Simulation summary

Crystal, System, Theory, Remark, "d33,f along the film normal [pm/V]"
Sc-doped polar orthorhombic Hf0.5Zr0.5O2 (Pca2₁) with Sc on 6.25% of cation sites and charge-compensating vacancies on 1.56% of O sites, "(111) thin film under -3% epitaxial strain, equal biaxial, one Hf15Zr15Sc2O63 SQS supercell, single-domain, Cartesian 1 along the longest lattice vector of the polar cell, 3 along +P with fluorite as the zero of polarization", DFT (LDA), not checked against measurements, -3.36
wurtzite AlN with Sc on 8.33% of the cation sites, "(0001) film at 0% biaxial strain, one quasi-random Al44Sc4N48 cell, single domain", DFT (PBEsol), not checked against measurements, 6.04